Within r2SCAN+rVV10, InP(100) on top of PbZrO₃(001) is found to have a work of separation per unit area of 1.17 J m-2, a shortest interatomic distance across the interface of 2.11 Å and an interface dipole Δ of 0.409 eV.